Rb2CdHf3O8 (No. 160)
functional: r2SCAN
electron effective mass in the ab plane: 0.44 mₑ
electron effective mass along [001]: 0.58 mₑ

C6H5ClN2O (No. 14)
functional: r²SCAN+rVV10
electron effective mass along the b axis: 7.5 mₑ
conduction-band effective mass at 5° from [10−1]: 13 mₑ
conduction-band effective mass at 20° from [101]: 21 mₑ

Co(OH)Cl (No. 186)
functional: r²SCAN+U+rVV10
electron effective mass in the ab plane: 24 mₑ

Mn3TeO8 (Cmc21)
functional: r²SCAN+U
electron effective mass along [001]: 4.5 mₑ
electron effective mass along the b axis: 6.8 mₑ
electron effective mass along the a axis: 8.6 mₑ

Al2VO(BO3)2 (No. 155)
functional: r²SCAN+U
electron effective mass in the ab plane: 0.57 mₑ
electron effective mass along [001]: 0.50 mₑ

LaY5N6 (No. 12)
functional: r2SCAN
effective mass of electrons in the [101] direction: 0.22 mₑ
electron effective mass along the b axis: 0.23 mₑ
effective mass of electrons in the [10−1] direction: 0.27 mₑ

Mn3O2(BO3) (No. 10)
functional: r²SCAN+U
electron effective mass along the b axis: 0.14 mₑ
electron effective mass along the a axis: 0.53 mₑ

Na4TlF5 (No. 12)
functional: r2SCAN
electron effective mass along the b axis: 0.21 mₑ